Computed values

formula & case & method & remark & F$_{restoring}$ on Al(OH) at t = 7.32 fs [eV/Å] & F$_{restoring}$ on Al(OH) at t = 15.16 fs [eV/Å] & F$_{restoring}$ on Al(OH) at t = 24.03 fs [eV/Å] & F$_{restoring}$ on Al(OH) at t = 37.53 fs [eV/Å] & F$_{restoring}$ on Al(OH) at t = 58.53 fs [eV/Å] & F$_{restoring}$ on Al(OH) at t = 87.03 fs [eV/Å] \\
\hline
AlN(0001), with OH on three in four of the top Al atoms and H2O on the rest & recoil ejection of Al(OH) from the surface, kick along the outward normal to the group Al(OH) as a whole, which has 3 Al-N bonds to the surface and whose Al lies 2.28 Å below the highest atom, 1.00 nm² cell at 0 K, one trajectory after a recoil of 12.62 eV & r²SCAN molecular dynamics & may be off, as the trajectory didn't conserve energy well & 5.34 & 6.75 & 6.19 & 4.49 & 1.08 & 0.51 \\